DFT results

dysprosium cobalt boride (Dy2Co7B3) (#191) was studied in DFT (PBE), where its ΔHf equals -0.41 eV atom⁻¹.

Cs4RhAgC4 (P-3m1) was studied in PET-OMat-S (machine-learned potential), where its ΔHf equals 0.19 eV atom⁻¹.

A 2D form of TiReS2Se2 was studied in DFT (PBEsol), where its ΔHf equals -0.82 eV atom⁻¹.

potassium indium gallium selenide (K2InGaSe4) (#121) was studied in MACE-MPA-0 (machine-learned potential), where its ΔHf equals -0.93 eV atom⁻¹.

Ga6AsSb5 (#8) was studied in DFT (PBE), where its ΔHf equals -0.18 eV atom⁻¹.

Within DFT-LDA, PbCd4Se5 (C2/m) is found to have a ΔHf of -0.50 eV atom⁻¹.

VHfCN (#160) was studied in rev-vdW-DF2 (remark: doubtful: it includes the strain energy of another functional's geometry), where its ΔHf equals -1.20 eV atom⁻¹.

Within DFT (PBEsol), strontium calcium zirconium oxide (SrCaZr2O6) (#225) is found to have a ΔHf of -3.29 eV atom⁻¹.